Computed values

compound; theory; remark; result
a single Ru adatom on one layer of pseudomorphic Rh on Ru(0001); r2SCAN+rVV10; "not checked against measurements; the added element's arrangement is assumed"; hopping barrier along the easiest diffusion direction 0.198 eV
silicon adatom on molybdenum (110); RPBE; the same calculation in r2SCAN+rVV10 missed its lab check on barriers; hopping barrier along the easiest diffusion direction 0.698 eV
single Cu adatom on the W(110) surface alloy with 25 at.% Ag in the outermost layer; GGA-PBEsol; "not checked against measurements; the added element's arrangement is assumed"; "hopping barrier along the easiest diffusion direction 0.689 eV; E_a for exchange with a surface atom 0.524 eV"
a single Ni adatom on two layers of pseudomorphic Ni on Cu(111); RPBE; "not checked against measurements; the added element's arrangement is assumed"; hopping barrier along the easiest diffusion direction 0.086 eV
single Ru adatom on the Ta(110) surface alloy with 25 at.% Zr in the outermost layer; GGA-PBEsol; "not checked against measurements; the added element's arrangement is assumed"; hopping barrier along the easiest diffusion direction 1.341 eV
a single Cu adatom on one layer of pseudomorphic Cu on Ir(111); GGA-PBEsol; "not checked against measurements; the added element's arrangement is assumed"; hopping barrier along the easiest diffusion direction 0.107 eV
single Ru adatom on the Co(0001) surface alloy with 25 at.% Cr in the outermost layer; RPBE; "not checked against measurements; functionals disagree on its spin; the added element's arrangement is assumed"; hopping barrier along the easiest diffusion direction 0.177 eV
a single Ga adatom on bare Si(100), with buckled dimers (p(2×2)); GGA-PBEsol; "the same calculation in r2SCAN+rVV10 missed its lab check on barriers; the search for paths was incomplete; a saddle lies slightly off the traced path"; hopping barrier along the easiest diffusion direction 0.427 eV
Ir/TiN(100) (single adatom, bare surface); rev-vdW-DF2; the same calculation in r2SCAN+rVV10 missed its lab check on barriers; hopping barrier along the easiest diffusion direction 0.580 eV
individual Rh ad-atom on Rh(111) whose topmost layer has one in four atoms replaced by W; GGA-PBEsol; "not checked against measurements; the added element's arrangement is assumed"; hopping barrier along the easiest diffusion direction 0.998 eV
a single Sb adatom on Ag(111); r2SCAN+rVV10; this method missed its lab check on barriers; hopping barrier along the easiest diffusion direction 0.066 eV